Crystal, Space group, Functional, Heat of formation [eV per atom]
WPtS3Se, P3m1, r2SCAN+rVV10, -0.5
tetragonal Nb1 Ni4 V3, "I4mm, no. 107", HSE, -0.1
tetragonal Al2 K1 Rb1 Si2, "P4mm, no. 99", r²SCAN, -0.1
tetragonal Au1 Ca8 Pd3, "P422, no. 89", r2SCAN+D3(BJ)-ATM, -0.5
LiCu6Ge, P-6m2, r²SCAN, 0.0
HfZrNb2Si2, I4mm, DFT-LDA, -0.8
orthorhombic Nb3 Ru6 Ta1, "Amm2, no. 38", r²SCAN, -0.2
tetragonal Mo5 Nb2 Ta1, "I4/mmm, no. 139", DFT-LDA, -0.1